| compound | case | functional | total spin population on the Al atoms [electrons] | total spin population on the Ca atoms [electrons] | total spin population on the Hf atoms [electrons] | total spin population on the O atoms [electrons] |
|---|---|---|---|---|---|---|
| alpha-Al2O3 | Ca_Al–Hf_Al center, defect charge +1, electron spin 1/2, point symmetry ~C1 | PBEsol on HSE06 geometries | -0.01 | 0.02 | 0.00 | 0.99 |